DFT results

Q: What does PET-OMat-S+D3(BJ) (machine-learned potential) give for monoclinic InGa2Al2N5 in Cm?
A: The energy of formation is -0.84 eV/atom.

Q: What does PBE give for AlGa3BAs5 in R3m?
A: The volume is 22.1 Å³/atom.

Q: What does HSE06 give for a (001) film of TiO2 (about 14 Å thick, with S for the outermost O)?
A: The computed band gap is 3.14 eV.

Task: estimate the PET-OMat-S (machine-learned potential) result for the (0 0 1) surface plane of iron pyrite (FeS2) (slab thickness = 10.7 Å).
Answer: surface energy 0.97 J/m2

Task: estimate the PBEsol result for the (10-10) surface of hcp Co in P63/mmc (6.4 Å film).
Answer: density of states within about 0.2 eV of the Fermi level 0.920 states/eV per atom, spin polarisation near the Fermi level -69.43 % and largest spin moment on one atom 1.818 μB

Task: estimate the HSE06@PBE result for a (1 1 0)-oriented chalcopyrite MgSiN2 surface (slab thickness = 6.5 Å).
Answer: ionization energy 6.15 eV

Task: estimate the PBEsol result for tetragonal CaMgSe2 in P4/mmm.
Answer: hole mass (harmonic mean over directions) 0.312 m_e, shear modulus (Hill average) 37.20 GPa, Young's modulus (Hill average) 91.67 GPa, energy of mixing from MgSe and CaSe in the Fm-3m structure 57.53 meV/atom, Poisson's ratio (Hill average) 0.232 and longitudinal speed of sound in a polycrystal 5.158 km/s

Q: What does LDA give for tetragonal Zr2CN in P4/nmm (remark: doubtful: it includes the strain energy of another functional's geometry)?
A: The energy of formation is -1.59 eV/atom.